With PBEsol+DMFT, we obtain for Cu3ZnO4 (copper zinc oxide) in P-43m a maximum dynamically screened moment of a d shell in the paramagnetic state of 0.937 μB and a maximum equal-time d-shell moment of 0.973 μB.
With PBEsol+DMFT, we obtain for intermetallic ScRuNiSn in F-43m a maximum dynamically screened moment of a d shell in the paramagnetic state of 0.155 μB, a maximum equal-time d-shell moment of 1.428 μB and a quasi-particle mass in units of the bare band mass of 1.264.
With PBEsol+DMFT, we obtain for Sc2TiN2 (scandium titanium nitride) in R-3m (at the lattice parameters of Sc2ZrN2) a maximum dynamically screened moment of a d shell in the paramagnetic state of 0.087 μB, a maximum equal-time d-shell moment of 1.428 μB and a quasi-particle mass in units of the bare band mass of 1.068.
Calculations on Ti2GeAsTe2 in P-4m2 with PBEsol+DMFT yield a maximum dynamically screened moment of a d shell in the paramagnetic state of 0.115 μB, a maximum equal-time d-shell moment of 1.613 μB and a quasi-particle mass in units of the bare band mass of 1.155.
With PBEsol+DMFT, we obtain for intermetallic Mg2RuGa in Imm2 a maximum dynamically screened moment of a d shell in the paramagnetic state of 0.065 μB, a maximum equal-time d-shell moment of 1.358 μB and a quasi-particle mass in units of the bare band mass of 1.139.
With PBEsol+DMFT, we obtain for intermetallic Lu3CoNi2 in P4/mmm a maximum dynamically screened moment of a d shell in the paramagnetic state of 0.473 μB, a maximum equal-time d-shell moment of 1.496 μB and a quasi-particle mass in units of the bare band mass of 1.565.
Calculations on intermetallic PtNi2Al in I-4m2 with PBEsol+DMFT yield a maximum dynamically screened moment of a d shell in the paramagnetic state of 0.287 μB, a maximum equal-time d-shell moment of 1.019 μB and a quasi-particle mass in units of the bare band mass of 1.752.
With PBEsol+DMFT, we obtain for intermetallic NbAgCu4 in F-43m a maximum dynamically screened moment of a d shell in the paramagnetic state of 0.243 μB, a maximum equal-time d-shell moment of 1.854 μB and a quasi-particle mass in units of the bare band mass of 1.125.
Calculations on HfTaV2C4 (hafnium tantalum vanadium carbide) in Cmmm with PBEsol+DMFT yield a maximum dynamically screened moment of a d shell in the paramagnetic state of 0.229 μB, a maximum equal-time d-shell moment of 1.772 μB and a quasi-particle mass in units of the bare band mass of 1.213.
With PBEsol+DMFT, we obtain for half-Heusler GePtTi a maximum dynamically screened moment of a d shell in the paramagnetic state of 0.018 μB and a maximum equal-time d-shell moment of 1.573 μB.
Calculations on nickel metasilicate in R-3 (uniaxial strain ε = -2.25% along [0001]) with PBEsol+DMFT yield a maximum dynamically screened moment of a d shell in the paramagnetic state of 1.880 μB and a maximum equal-time d-shell moment of 1.911 μB.
Calculations on intermetallic LaNi2In in R-3m with PBEsol+DMFT yield a maximum dynamically screened moment of a d shell in the paramagnetic state of 0.070 μB, a maximum equal-time d-shell moment of 0.990 μB and a quasi-particle mass in units of the bare band mass of 1.258.
With PBEsol+DMFT, we obtain for full-Heusler AlCo2Mn a maximum dynamically screened moment of a d shell in the paramagnetic state of 3.237 μB and a maximum equal-time d-shell moment of 3.460 μB.
With PBEsol+DMFT, we obtain for CrNi3S4 (chromium nickel sulfide) in P-43m a maximum dynamically screened moment of a d shell in the paramagnetic state of 0.214 μB, a maximum equal-time d-shell moment of 1.915 μB and a quasi-particle mass in units of the bare band mass of 1.525.
Calculations on CuOPdSb in P4/nmm (at the lattice parameters of PdCuAsO) with PBEsol+DMFT yield a maximum dynamically screened moment of a d shell in the paramagnetic state of 0.182 μB, a maximum equal-time d-shell moment of 0.790 μB and a quasi-particle mass in units of the bare band mass of 1.304.
Calculations on NiRe2O8 in P-3m1 with PBEsol+DMFT yield a maximum dynamically screened moment of a d shell in the paramagnetic state of 1.811 μB and a maximum equal-time d-shell moment of 1.876 μB.
Calculations on Ge2NbSb2Zr in P4mm (ε_biax = -2% in the (001) plane) with PBEsol+DMFT yield a maximum dynamically screened moment of a d shell in the paramagnetic state of 0.048 μB, a maximum equal-time d-shell moment of 1.730 μB and a quasi-particle mass in units of the bare band mass of 1.036.
With PBEsol+DMFT, we obtain for TiCoSi in P-62m a maximum dynamically screened moment of a d shell in the paramagnetic state of 0.173 μB, a maximum equal-time d-shell moment of 1.608 μB and a quasi-particle mass in units of the bare band mass of 1.292.
Calculations on Mn3AgAs (manganese silver arsenide) in P-4m2 with PBEsol+DMFT yield a maximum dynamically screened moment of a d shell in the paramagnetic state of 3.630 μB and a maximum equal-time d-shell moment of 3.749 μB.
Calculations on Rh2NiZn4 in I4/mmm with PBEsol+DMFT yield a maximum dynamically screened moment of a d shell in the paramagnetic state of 0.028 μB, a maximum equal-time d-shell moment of 1.008 μB and a quasi-particle mass in units of the bare band mass of 1.119.
With PBEsol+DMFT, we obtain for K2V2Br5Cl in Amm2 (remark: not the ground state) a maximum dynamically screened moment of a d shell in the paramagnetic state of 2.964 μB and a maximum equal-time d-shell moment of 3.047 μB.
Calculations on AgMn2InTe4 (silver manganese indium telluride) in I-42m with PBEsol+DMFT yield a maximum dynamically screened moment of a d shell in the paramagnetic state of 4.816 μB and a maximum equal-time d-shell moment of 4.836 μB.
With PBEsol+DMFT, we obtain for intermetallic NiSn in P63/mmc a maximum dynamically screened moment of a d shell in the paramagnetic state of 0.055 μB, a maximum equal-time d-shell moment of 0.970 μB and a quasi-particle mass in units of the bare band mass of 1.207.
With PBEsol+DMFT, we obtain for MoCdInF6 in P312 a maximum dynamically screened moment of a d shell in the paramagnetic state of 2.870 μB and a maximum equal-time d-shell moment of 2.964 μB.